With r²SCAN+rVV10, we obtain for ordered W0.5Mo0.5Te2 (space group P-6m2) a net spin moment of 0.0 μ_B/atom.